Computed values

Task: estimate the r²SCAN result for AuPd2In [P4/mmm].
Answer: bulk elastic modulus 156 GPa

Q: What does GGA-PBEsol give for InScY4Sb6 [Cm]?
A: The bulk elastic modulus is 46 GPa.

Task: estimate the PET-OMat-S (machine-learned potential) result for Sc4RuAg3 [P4/mmm].
Answer: bulk elastic modulus 89 GPa

Task: estimate the MACE-MPA-0 (machine-learned potential) result for Sr2PdCu [R3m].
Answer: bulk elastic modulus 20 GPa